First-principles data

polar orthorhombic (Pca21) HfO2 with Te on 12.5% of the cation sites, stress-free, one quasi-random Hf28Te4O64 cell, uniform polarization reversal with the polar and spacer layers swapping roles by HSE06 on r²SCAN+rVV10 geometries => theoretical energy band gap (at the transition state) 4.5 eV
electron-impact cracking of AsOCl₃ gas to AsOCl₂⁺ + Cl + 2e⁻ by ωB97M-V//ωB97X-D3(BJ) (remark: not checked against measurements) => E_th (thermochemical, 0 K) 12.43 eV
polar orthorhombic (Pca21) Hf₀.₅Zr₀.₅O₂ with Ce on 6.25% of the cation sites, (001) film at 0% biaxial strain, one quasi-random Hf15Zr15Ce2O64 cell by r²SCAN+rVV10 => mean Z* of Ce 5.50 e, mean Z* of Hf 5.28 e, mean Z* of Zr 5.36 e, mean Z* of O -2.67 e
near-interface V_N, SiO₂ on the polar faces of GaN, 5.9 Å into the GaN from interface 2, the N face, (000-1), of GaN against SiO2, at a site bonded to 4 Ga by HSE06 (remark: one site in one model; a metastable level; not converged with the cell's size; an unsure charge correction; this method missed its lab check; includes rebonding) => vertical trap level above E_V of GaN, charge state +3 → +2 1.75 eV, ionic relaxation energy in charge state +2 after a vertical transition from charge state +3 1.03 eV, vertical trap level above E_V of GaN, charge state +2 → +3 -0.33 eV, ionic relaxation energy in charge state +3 after a vertical transition from charge state +2 1.05 eV, mass-weighted displacement ΔQ between charge states +3 and +2 8.0 amu^½ Å
Σ57 (445)[1-10] symmetric tilt grain boundary in CsCl-type NiAl by LAK + Landauer transport (remark: the same calculation in r2SCAN missed its lab check on pure metals' clean boundaries) => Sharvin-corrected specific resistance 0.689 fΩ m², mean electron reflection probability 42.5 %, Landauer–Büttiker conductance per unit area 0.6176 ×10¹⁵ S/m²
clean (110) surface of Mo, reaction Et* + H* → C2H6 (ligand's removal by adsorbed hydrogen; following C2H6 → Et* + H*), 1.12 nm² cell by r²SCAN+rVV10 => Bader net atomic charge on the reacting H atom, transition state -0.22 e
amorphous Si3N4 with 4.3 NH2 and 4.3 NH per nm², reaction N-H* + Hf(NEtMe)4 → N-Hf(NEtMe)3* + HNEtMe (Hf(NEtMe)4 = tetrakis(ethylmethylamido)hafnium) at a full inhibitor layer of acetic acid (bound by AcOH + NH2* → C2H3O2* + NH3; 4.3 per nm²), less one molecule per cell,, 1.16 nm² cell by ωB97M-V//r²SCAN+rVV10 (remark: not checked against measurements; crowded by its periodic images; its edge-sharing tetrahedra may be unusually reactive; one patch of a glass that a learned potential made; the slab has a lower form) => reaction barrier from the adsorbed state 1.35 eV
180° domain wall on the (10-10) plane in wurtzite Ga₀.₇₅₀Y₀.₂₅₀N, the zigzag inversion boundary IDB*, one random arrangement of 216 sites by r²SCAN+rVV10 => average bond length of Ga in the domain interior 1.971 Å, average bond length of Y in the domain interior 2.255 Å, Ga mean bond length (domain wall) 1.963 Å, Y mean bond length (domain wall) 2.266 Å